DFT results

At the HSE06+D3(BJ) level, K4Se5S (Cm) (remark: doubtful: it includes the strain energy of another functional's geometry) shows an energy of mixing from K2S3 and K2Se3 in the Cmc21 structure of 18.55 meV/atom.